Calculated properties

2D NbOBr₂ (monolayer, NbOI₂ prototype), at -2% strain along the metal-oxygen chain axis with the other axis held, relaxed from a polar start by HSE06 on r²SCAN+rVV10 geometries (remark: not checked against measurements; it has no polar well) -> valence band maximum relative to the vacuum above (at X) -6.457 eV, Y-valley conduction band edge Ec relative to the vacuum level on the upper side -4.701 eV
5L-WS₂ in the AbA/CaC/AbA/CaC/AbA configuration, stacking order: bottom → top, anions: uppercase by r²SCAN+rVV10 (remark: not checked against measurements) -> Ev(Γ) vs. top-surface vacuum level -5.346 eV, share of the VBM partial charge density in layer 1 from the bottom 6 %, share of the VBM partial charge density in layer 2 from the bottom 24 %, share of the VBM partial charge density in layer 3 from the bottom 40 %, share of the VBM partial charge density in layer 4 from the bottom 24 %, share of the VBM partial charge density in layer 5 from the bottom 6 %
antiparallel PtSe₂ homobilayer with the stacking sequence AbC AcB, +2% equibiaxial strain, bottom-up stacking notation, uppercase anions by r²SCAN+rVV10 (remark: not checked against measurements) -> E_VBM − E_vac (top-side vacuum, k at 0.21 of Γ→K) -5.368 eV, share of the VBM partial charge density in layer 1 from the bottom 52 %, share of the VBM partial charge density in layer 2 from the bottom 48 %, E_CBM − E_vac(top) at 0.50 of the way from Γ to M -4.652 eV, contribution of layer 1 from the bottom to the conduction band minimum 46 %, contribution of layer 2 from the bottom to the conduction band minimum 54 %
2D SnSe (monolayer, SnS prototype), armchair strain: -2%, zigzag axis: fixed, ions relaxed, initial structure: polar by DFT-LDA (remark: not checked against measurements; it has no polar well) -> VB edge position relative to E_vac on the upper side -4.109 eV, CBM vs. vacuum (top surface) -3.698 eV
a 5-layer stack of WSe2 in AbA BaB AcA CaC AcA stacking, sites lettered from the bottom, anions in capitals by optB86b-vdW (remark: not checked against measurements) -> VB edge position relative to E_vac on the upper side -5.066 eV, CBM vs. vacuum (top surface) -4.008 eV
α-In₂Se₃-like monolayer Ga₂Se₃, relaxed from a polar start, fourfold metal below and sixfold above by HSE06 on r²SCAN+rVV10 geometries (remark: not checked against measurements) -> Ev relative to the top-surface vacuum level (maximum at k = 0.32 × ΓM from Γ) -6.625 eV, conduction band minimum at Γ relative to the top vacuum level -4.763 eV
vertical stack of monolayer Bi₂Se₃ (top) and polar monolayer α-In₂Se₃ (bottom), 1×1 on 1×1 unit cells, mismatch taken up by the polar layer, its dipole directed away from Bi₂Se₃, which is on the side with sixfold coordination by rev-vdW-DF2 (remark: not checked against measurements) -> VB edge position relative to E_vac on the upper side -6.051 eV, CBM vs. vacuum (top surface) -5.644 eV
a 5-layer stack of MoS2 in AbA CaC BcB CbC BaB stacking, sites lettered from the bottom, anions in capitals by r²SCAN+rVV10 (remark: not checked against measurements) -> Ev(Γ) vs. top-surface vacuum level -5.544 eV, share of the VBM partial charge density in layer 1 from the bottom 14 %, share of the VBM partial charge density in layer 2 from the bottom 40 %, share of the VBM partial charge density in layer 3 from the bottom 30 %, share of the VBM partial charge density in layer 4 from the bottom 13 %, share of the VBM partial charge density in layer 5 from the bottom 3 %